With r2SCAN+U, we obtain for Fe3V5O12 in P1 a formation energy of -2.21 eV/atom.